First-principles data

## GeIn<sub>2</sub>O in R-3m
MACE-MPA-0 (machine-learned potential) results
lowest zone-centre optic mode frequency (negative when imaginary): 18.63 cm^-1